DFT results

crystal; space group; case; theory; computed lowest direct band-gap energy E_dir [eV]
La3LuO6; P3m1; at 15 GPa; HSE06; 5.424